NaYP2S6 (P-1), neutral Y vacancy, 40-atom cell by HSE06 => theoretical max. energy gap near E_F 1.942 eV, theoretical occupied-unoccupied gap 0.247 eV, total spin moment per cell 1 μ_B, largest atomic spin magnetic moment 0.281 μ_B
Ag2RuBr6 (R-3, rhombohedral) by rVV10 => C44 9.28 GPa, largest atomic spin magnetic moment 1.091 μ_B, Voigt-Reuss-Hill Poisson ratio ν_VRH 0.329
CoAg2Cu (P3m1, trigonal), Cd incorporated on the Cu sublattice (next to 3 Ag, 3 Co and 6 Cu), 16.7% Cd by WC => density of states N(E) averaged over approximately E_F ± 0.4 eV 0.623 states/eV per atom, spin polarization P close to the Fermi level -52.68 %, total spin moment per cell 10.27 μ_B, largest atomic spin magnetic moment 1.764 μ_B
KCaBr3 (R-3), (10-11) surface, 12.5 Å film by HSE06 => electron affinity (EA) 1.73 eV